Simulation summary

formula & space group & case & functional & remark & result \\
\hline
reaction Si(CH3)3(OCH(CH2N(CH3)2)(CH3))* → dmap* + Si(CH3)3* on Cu(111) & - & dmap: 1-dimethylamino-2-propoxide & rev-vdW-DF2 & this method missed its lab check & activation barrier from the adsorbed reactant 1.61 eV; energy of the transition state relative to the gas-phase reactant 0.67 eV \\
gaseous 2-C4F6 & - & name: hexafluoro-2-butyne & binary-encounter-Bethe (BEB) theory on G0W0 levels//ωB97X-D3(BJ) & not checked against measurements & electron-impact ionization rate coefficient (Maxwellian electrons, kT = 2 eV) 4.6e-17 m³/s; electron-impact ionization rate coefficient (Maxwellian electrons, kT = 3 eV) 6.5e-16 m³/s; electron-impact ionization rate coefficient (Maxwellian electrons, kT = 5 eV) 6.8e-15 m³/s; electron-impact ionization rate coefficient (Maxwellian electrons, kT = 10 eV) 5.3e-14 m³/s \\
zinc-blende ZnS & F-43m & V_S center, N↑ − N↓ equivalent to 0 μB at q = 0 and 1 μB at q = -1 & r2SCAN meta-GGA & from an extrapolated curve; such values missed their lab check & relaxation energy (charge -1, from the geometry of charge 0) 0.74 eV; Huang Rhys factor (charge -1, from the geometry of charge 0) 45 \\
reconstructed bare β-Si3N4(0001) after substitution of Br for N (4.0 N sites per nm², 3 Br per site) & - & simulation cell with a 1.50 nm² cross-section parallel to the surface & r2SCAN+rVV10 & a rebuilt layer, which a real surface needn't reach & shift of the vacuum level from the unmodified surface (against the potential deep in the slab) 0.22 eV \\
intermediate of the gas-phase protolysis Si(CH3)3(N(CH3)2) + HBr → SiBr(CH3)3 + HN(CH3)2 & - & singlet spin state, no reacting bonds other than Si–N (old) and H–N (new) & r2SCAN-D4//ωB97X-D3(BJ) & not checked against measurements & enthalpy at 298 K relative to the separated reactants -72.2 kJ/mol \\
α-Al2O3 & R-3c & interstitial Ir, charge -2, spin 1/2, about C1 symmetry, nucleus: Al with 4 O at 1.78 to 1.92 Å and 1 Ir at 2.21 Å, 2.21 Å from the atom with the most spin & HSE06 hybrid DFT & a lower, rearranged state exists; the isotropic part lacks core polarization & principal ²⁷Al hyperfine value (smallest in size) -13.5 MHz; principal ²⁷Al hyperfine value (middle in size) -15.5 MHz; principal ²⁷Al hyperfine value (largest in size) -15.8 MHz \\
2H-aluminum nitride & - & C_N-Hf_Al complex, charge -1, spin 1/2, about Cs symmetry, nucleus: N with 4 Al at 1.85 to 1.91 Å, 3.6 Å from the atom with the most spin & r2SCAN on HSE06 geometries & - & quadrupole coupling eQVzz/h of ¹⁴N -0.22 MHz; net spin on the atom (in its Voronoi cell) 0.070 electrons \\
COH adsorbed on Al/Cu-terminated θ-CuAl2(101) & - & - & r2SCAN+rVV10//rev-vdW-DF2 & the same calculation in rev-vdW-DF2 missed its lab check & formation energy (against CH4(g), H2O(g) and H2(g)) 2.78 eV \\
reaction H2* → 2 H* on Al-terminated Al3Ta(110) precovered with 15.8 Ta per nm² & - & 1.4 nm² of surface per periodic cell & r2SCAN+rVV10//rev-vdW-DF2 & the same calculation in rev-vdW-DF2 missed its lab check on clean surfaces' barriers; an adsorbed state may be short-lived; it may split as it lands & activation barrier from the adsorbed reactant 0.00 eV \\
amorphous SiO2 with one OH group to six Si (modelled as Si36O75H6) & - & reaction Si-O + CH3OH → Si-OCH3 + H-O of one molecule with one Si-O bond, at one 1.61 Å bond picked as typical, with the attacked Si bonded to 4 O, and the leaving O to 2 Si at an angle of 156° to the bond, in the product & r2SCAN+rVV10 & the glass is a bond-switching model & distance from the attacked Si to the leaving O 3.23 Å; distance from the attacked Si to the molecule's O 1.62 Å; distance from the molecule's O to the transferred H 1.73 Å; distance from the leaving O to the transferred H 0.98 Å \\
gas-phase ion-pair formation e⁻ + Mo(PhEt) → Mo⁻ + PhEt⁺ + e⁻ & - & PhEt: ethylbenzene & CCSD(T)//ωB97X-D3(BJ) & not checked against measurements; some of this molecule's thresholds have a large triples correction & thermochemical threshold energy at 0 K 9.43 eV \\
the second transition state in the aqueous cleavage of the Si-N bond of SiF3-NHSiH3 (a cluster model of silicon nitride) by HF & - & 1 further explicit water, etchant at 1 mol/L, associative path; at this point: H transfer & B3LYP-D4/C-PCM & - & Si-N distance (bond to the leaving group) 1.735 Å; magnitude of the imaginary frequency 188 cm-1 \\